DFT results

| Formula | Case | Functional | Remark | Result |
|---|---|---|---|---|
| N vacancy with added Cl near the interface of Si<sub>3</sub>N<sub>4</sub> on the polar faces of Al<sub>0.25</sub>Ga<sub>0.75</sub>N | site in Al<sub>0.25</sub>Ga<sub>0.75</sub>N, distance to interface 1 = 1.4 Å, Al<sub>0.25</sub>Ga<sub>0.75</sub>N(0001) metal face next to Si<sub>3</sub>N<sub>4</sub> | r2SCAN | one site in one model; not checked against measurements | energy required to remove the Cl atom to a free neutral atom at fixed defect charge +2 3.67 eV; binding energy relative to an isolated Cl atom (positive if bound) with the Fermi level at the valence band maximum of Al<sub>0.25</sub>Ga<sub>0.75</sub>N 3.54 eV; energy cost of removing the bound Cl as a free atom with E<sub>F</sub> at mid-gap of Al<sub>0.25</sub>Ga<sub>0.75</sub>N 2.26 eV; BE w.r.t. free Cl atom (positive = bound, E<sub>F</sub> at Al<sub>0.25</sub>Ga<sub>0.75</sub>N CB edge) 0.51 eV |
| near-interfacial V_O defect with one Cl atom added, a-HfO<sub>2</sub> on a-InGaZnO<sub>4</sub> | depth in a-HfO<sub>2</sub> = 5.7 Å, relative to interface 1 | r2SCAN | one site in one model; a lower structure may be missing; includes a wider rearrangement of the stack; not checked against measurements | energy required to remove the Cl atom to a free atom, with the Fermi level at midgap of amorphous InGaZnO<sub>4</sub> 1.38 eV; binding energy E<sub>b</sub> referenced to an isolated Cl atom, positive for a bound state, for the Fermi level at the conduction band minimum of amorphous InGaZnO<sub>4</sub> 2.14 eV |
| an In dangling bond (backed by two P and one O) with added Cl near the interface of Al2O3 on In-terminated InP(001) | 0.3 Å into the InP from interface 2, the lower cation-terminated (001) face of InP against Al2O3 | HISS | one site in one model; the defect moves or rebonds away from this site; the site was built around H, so may be tight; a lower structure may be missing; the passivant also bonds to other atoms; not checked against measurements | binding energy relative to an isolated Cl atom (positive if bound) with the Fermi level at the valence band maximum of InP 1.90 eV; energy cost of removing the bound Cl as a free atom with E<sub>F</sub> at mid-gap of InP 2.75 eV; BE w.r.t. free Cl atom (positive = bound, E<sub>F</sub> at InP CB edge) 3.60 eV |
| near-interfacial N-DB (backed by 2 Si, Cl added) in the Si<sub>4</sub>O<sub>5</sub>N<sub>2</sub>/Si(001) stack | depth in a-Si<sub>4</sub>O<sub>5</sub>N<sub>2</sub> = 4.5 Å, relative to interface 2 | HISS | one site in one model; the site was built around H, so may be tight; a lower structure may be missing; not checked against measurements | energy required to remove the Cl atom to a free neutral atom at fixed defect charge 0 2.37 eV; Cl detachment energy to a free atom (electron chemical potential at the Si valence band top, positive if bound) 2.32 eV; dissociation energy to release a free Cl atom with the Fermi level at midgap of Si (positive if bound) 1.61 eV; E<sub>bind</sub> (isolated Cl atom reference, E<sub>F</sub> = E<sub>CBM</sub>(Si), > 0 if bound) 0.91 eV |